Compound  Space group  Case  Method  Remark  Result
m-HfO2  -  Ba–vacancy complex (Ba_Hf–Vac_O), charge +1, spin 1/2, on the O site with 3 Hf at a mean 2.08 Å, about C1 symmetry, nucleus: Hf with 7 O at 2.05 to 2.26 Å, 2.25 Å from the atom with the most spin  DFT-HSE06  this charge is never the stable one  net unpaired spin inside the atomic Voronoi polyhedron -0.007 electrons; p contribution to the site's PAW-sphere spin magnetisation -0.001 electrons; integrated d spin density inside the atomic PAW sphere -0.007 electrons
a-GaZnO (Ga:Zn = 5:1)  -  Ga atom (with a share of the trapped electrons; neighbours O at 1.82, 1.85, 1.90 and 1.91 Å; nearest metal Ga at 2.80 Å; 2.4 Å from the defect) at an O vacancy (charge 0; the missing O was bonded to 3 Ga; nearest metals Ga at 1.5 Å, Ga at 1.8 Å, Ga at 2.4 Å, Zn at 3.2 Å and Ga at 3.5 Å)  LAK on r2SCAN geometries  such values missed their lab check; a learned potential made the glass; the sign means little, as η is near 1  nuclear quadrupole coupling constant C_Q of ⁷¹Ga 17.5 MHz; quadrupole asymmetry parameter η 0.93
(100) facet of δ-ZnCl2  -  reaction Zn* + 2 Cl* + 2 PEt3(g) → Zn vacancy + ZnCl2(PEt3)2(g) at a top Zn atom (originally bonded to 4 Cl), 1.82 nm² cell  r2SCAN+rVV10  not checked against measurements  energy of the overall reaction per atom removed 0.10 eV
(0001) surface of 4H-SiC with every top-layer Si capped by a single H  -  one impact of a neutral 25 eV Ar atom, incident along the normal, aimed at a point 0.1 Å from the highest Si atom, on a line that passes 0.10 Å from H 1.5 Å above the top and 0.10 Å from Si at the top, slab at 0 K  DFT-r2SCAN  not checked against measurements; one trajectory, not a mean  net impact-induced energy change after slab relaxation, counting departed species at rest and taking the unimpacted slab plus free projectile as zero 3.92 eV
TaC  No. 225  free-standing wire, 1.27 nm across and running along [110],, 36 atoms per repeat, as Ta18C18, 300 K, current along the wire  PBEsol + non-self-consistent spin-orbit coupling on rescaled r2SCAN geometries  not checked against measurements; functionals differ widely on its moments; its moments gain little, and may vanish with more k-points  ballistic conductance 7.08 G₀; Sharvin conductance per unit cross section G_Sh/A 0.437 ×10¹⁵ S/m²; ballistic conductance per area normalized to the bulk value 0.404; conductivity relative to bulk at the same constant relaxation time 0.147
a single Re adatom on bare MgO(100)  -  unreacted with the surface  HSE06+D3(BJ)//r2SCAN+rVV10  the same calculation in r2SCAN+rVV10 missed its lab check  energy gain on adsorption of an isolated atom, E(slab) + E(free atom) − E(adatom/slab) 1.05 eV
zinc-blende GaAs  F-43m  N on As's site next to Sn on Ga's site, charge 0, spin 1/2, about C3v symmetry, nucleus: Ga with 4 As at 2.45 to 2.46 Å, 6.47 Å from the atom with the most spin, mean of 3 alike  r2SCAN on HSE06 geometries  a mean over unlike nuclei or directions; the isotropic part lacks core polarization; in a test radical the isotropic part was over 25% off the all-electron value  isotropic hyperfine parameter a(⁶⁹Ga) 84.2 MHz; ⁶⁹Ga anisotropic hyperfine parameter b (A∥ = a + 2b) 4.41 MHz
decomposition of surface-bound Rh(CH2CHCH2)3 to surface-bound Rh(CH2CHCH2)2(CH2CHCH) and H on Rh(111) with 7.6 coadsorbed CO per nm²  -  1.57 nm² cell  harmonic transition-state theory on r2SCAN+rVV10//rev-vdW-DF2  the same calculation in rev-vdW-DF2 missed its lab check on clean surfaces' barriers; any barrier to entering the layer is left out; the slab's lower magnetic state isn't used; may be too fast, as any rise to the separated fragments isn't counted  log10 of the reactive sticking coefficient at 300 °C, neglecting site blocking by the layer 0.0
α-cristobalite SiO2(101) with 4.9 single silanols per nm²  -  reaction O-SiH(NMe2)2* + H2O → O-Si(NMe2)2(OH)* + H2 (co-reactant's ligand exchange; following O-H* + SiH(NMe2)3 → O-SiH(NMe2)2* + HNMe2; the grafted Si is bonded to one O of the surface), 1.63 nm² cell  r2SCAN+rVV10  not checked against measurements  binding energy of the reactant to the surface (negative if bound) -0.70 eV; energy of the separated products relative to the separated reactants -1.12 eV; E(separated products) − E(separated reactants) at the best site found -1.30 eV; ΔE (separated reactants → adsorbed products, before desorption) -0.75 eV
amorphous oxide with a metal composition of In:Ga:Zn = 2:1:2  -  In atom (neighbours O at 2.06, 2.08, 2.10, 2.15 and 2.26 Å; nearest metal Zn at 3.05 Å; 2.67 Å from the defect) at interstitial H (charge +1; as a hydroxyl; nearest metals Zn at 2.5 Å, In at 2.6 Å, In at 2.7 Å, Zn at 2.9 Å and In at 3.1 Å)  DFT-r2SCAN  not checked against measurements; a learned potential made the glass; without the cell's charged background, about 0.2 eV higher per unit of positive charge; with the core hole its sign may differ  ΔE_B(In 1s, initial state) with respect to the pristine-film In average 0.08 eV; initial-state ΔBE(In 1s) vs. the same atom without the defect 0.20 eV
amorphous Ga-Zn oxide (Ga:Zn = 1:1)  -  Zn atom (bonded to 4 O; 3.34 Å from the defect) at an O vacancy holding one H (charge -1; as H on metal; the missing O was bonded to 2 Ga and 2 Zn; nearest metals Ga at 1.7 Å, Zn at 2.1 Å, Ga at 2.3 Å, Zn at 2.4 Å and Zn at 2.8 Å)  DFT-r2SCAN  not checked against measurements; a learned potential made the glass; it may ionize in a larger cell; metals trap two of the electrons; without the cell's charged background, about 0.2 eV higher per unit of positive charge; with the core hole its sign may differ  ΔE_B(Zn 1s, initial state) with respect to the pristine-film Zn average 0.02 eV; initial-state ΔBE(Zn 1s) vs. the same atom without the defect -0.02 eV
In_6 cluster on clean Si-Co-Si-trilayer-terminated CoSi2(111)  -  lowest heaped or upright form  r2SCAN+rVV10  -  minimum In-In interatomic distance in the cluster 2.91 Å; minimum distance to surface Co atoms 2.69 Å; overall charge state of the cluster from Bader charge analysis 1.63 e; Hirshfeld-partitioned net spin moment on the supported cluster 0.0 μ_B; cluster/support interaction energy with the isolated cluster kept at its adsorbed geometry (positive for attraction) 10.67 eV
isolated Bi atom adsorbed at the B-type ledge of Au(111) (triangular microfacet geometry)  -  -  transition-state theory on r2SCAN+rVV10  this method missed its lab check on barriers  single-path rate of adatom descent at the step via the hopping mechanism at 25 °C 39 s⁻¹; single-path rate of adatom descent at the step via the hopping mechanism at 100 °C 5500 s⁻¹; single-path rate of adatom descent at the step via the hopping mechanism at 250 °C 1.5e+06 s⁻¹; single-path rate of adatom descent at the step via the hopping mechanism at 400 °C 3.5e+07 s⁻¹
gaseous SeO(OH)2  -  name: dihydroxooxoselenium  G0W0@ωB97X-D3(BJ)//ωB97X-D3(BJ)  -  binding energy of occupied level 1 counted down from the HOMO, degenerate levels counted once 11.1 eV; binding energy of occupied level 2 counted down from the HOMO, degenerate levels counted once 11.5 eV; binding energy of occupied level 3 counted down from the HOMO, degenerate levels counted once 12.7 eV; binding energy of occupied level 4 counted down from the HOMO, degenerate levels counted once 13.2 eV; binding energy of occupied level 5 counted down from the HOMO, degenerate levels counted once 13.5 eV; binding energy of occupied level 6 counted down from the HOMO, degenerate levels counted once 15.4 eV
elementary step MoO(OH)Cl2(ads) + H(ads) → MoOCl2(ads) + H2O(ads) on tetragonal MoSi2(110) (Mo/Si termination)  -  -  RPBE//rev-vdW-DF2  this method puts whole depositions too far uphill  surface reaction energy ΔE, each adsorbate in its own cell 0.39 eV
amorphous In-Zn oxide (In:Zn = 1:2)  -  Zn atom (bonded to 5 O; to 4 O without the defect; 3.44 Å from the defect) at interstitial H (charge -1; as a hydroxyl; nearest metals Zn at 2.4 Å, In at 2.5 Å, Zn at 2.6 Å, In at 2.7 Å and Zn at 2.7 Å)  HSE06 on r2SCAN geometries  such values missed their lab check; a learned potential made the glass; it may ionize in a larger cell; metals trap two of the electrons, and in HSE06 such forms are almost never as stable as charge +1  C_Q (e²qQ/h) of ⁶⁷Zn 14.3 MHz
the gas-phase protolysis SiH2I2 + (CH3)2NNH2 → SiH2INHN(CH3)2 + HI  -  -  PBE0-D3(BJ)//ωB97X-D3(BJ)  the same calculation in ωB97M-V missed its lab check on activation energies; the saddle lies below the separated products  activation enthalpy ΔH‡ at 298 K for the singlet pathway from isolated reactants 0.6 kJ/mol
the gas-phase dissociation Nb(iPr)Cl4 → NbCl4 + iPr  -  -  r2SCAN-D4//ωB97X-D3(BJ)  not checked against measurements  bond dissociation energy at 0 K 1.37 eV
wurtzite AlN  P63mc  Hf on Al's site next to Mg on Al's site, charge -1, spin 1/2, about Cs symmetry, nucleus: Al with 4 N at 1.87 to 1.91 Å, 3.25 Å from the atom with the most spin  PBEsol on HSE06 geometries  -  ²⁷Al C_Q 3.05 MHz; net unpaired spin inside the atomic Voronoi polyhedron 0.013 electrons
product-side complex along the gas-phase abstraction path from RhCl3 + GeH3 to RhCl2 + GeH3Cl  -  doublet  PW6B95-D3(BJ)//ωB97X-D3(BJ)  not checked against measurements; a ground state's spin is unsure  ΔH_298 with respect to the isolated reactants -271.3 kJ/mol
dissociation of gaseous YCl2(NiPr2) into YCl2 and NiPr2  -  -  PBE0-D3(BJ)//ωB97X-D3(BJ)  not checked against measurements  bond dissociation energy at 0 K 3.80 eV
amorphous oxide with a metal composition of In:Ga:Zn = 3:2:1  -  O atom (bonded to 1 In, 1 Ga and 2 Zn; 2.22 Å from the defect) at an O vacancy (charge +2; the missing O was bonded to 1 In and 2 Ga; nearest metals Ga at 1.9 Å, Ga at 2.1 Å, In at 2.1 Å, In at 3.3 Å and Ga at 3.5 Å)  DFT-r2SCAN  such values missed their lab check; a learned potential made the glass; includes a lasting rearrangement of the glass  ¹⁷O QCC (C_Q) 3.55 MHz; quadrupole asymmetry parameter η 0.64
SiH3OCH3 adsorbate on the Si termination of HfSi(210) (axis convention b < c < a)  -  -  r2SCAN+rVV10//rev-vdW-DF2  the same calculation in rev-vdW-DF2 missed its lab check on binding energies  G_ads (harmonic), 10 Pa, 200 °C -0.46 eV; G_ads (harmonic), 10 Pa, 300 °C -0.19 eV; G_ads (harmonic), 10 Pa, 400 °C 0.08 eV
Fe on Ga's site with added H near the interface of amorphous SiO2 on amorphous InGaZnO4  -  2.6 Å into the amorphous InGaZnO4 from interface 1  DFT-r2SCAN  one site in one model; not checked against measurements  hydrogen binding energy (positive when bound, relative to the free atom) for a charge-conserving reaction at q = +1 4.22 eV; hydrogen binding energy (positive when bound, relative to the free atom) for a charge-conserving reaction at q = 0 2.30 eV; E_b(H) at E_F = midgap of a-InGaZnO4 (vs. free H atom, E_b > 0 means bound) 3.93 eV; binding energy of H relative to a free H atom (positive if bound), Fermi level at the CBM of amorphous InGaZnO4 3.17 eV